First-principles data

HSE06 run on Ru₄Al₃Ge in Im3̄m, #229 (remark: doubtful: it includes the strain energy of another functional's geometry) finished: mixing enthalpy with respect to Pm3̄m RuAl and Pm3̄m RuGe = -72.66 meV/atom
RPA@r²SCAN run on Ru₂AlGe in P4/mmm, #123 (remark: doubtful: the cell and its end members may not have kept one structure) finished: mixing enthalpy with respect to Pm3̄m RuAl and Pm3̄m RuGe = -39.07 meV/atom